First-principles data

Formula & Space group & Case & Functional & Remark & Result \\
\hline
Ta-Sn compound TaSn$_{2}$ & No. 70 & (100) slab, film 7.0 angstroms in thickness & r²SCAN & - & mean distance to the nearest neighbour 2.797 Å; distance between the film's outermost nuclei 5.856 Å; shortest distance between two atoms 2.663 Å \\
Co-Fe-Ru-Ni compound Co$_{8}$Fe$_{3}$Ru$_{3}$Ni$_{2}$ & No. 42 & - & HSE06 & - & net moment 1.91 μB/atom \\
beta-Ti3Au & Pm-3n & Ta substituting for Ti, 1 in 24 & r2SCAN+rVV10 & - & substitution energy 0.31 eV \\
strontium zinc bismuth hydride (SrZnBiH) & No. 156 & - & PBEsol & without LO-TO splitting & top optical phonon 1259 cm-1 \\